With PET-OMat-S (machine-learned potential), we obtain for the neutral V(N) defect in K₃H₂GeNO₃ (space group P-1) (pure-element reservoirs, 40-atom supercell) a formation energy E_f of 1.88 eV.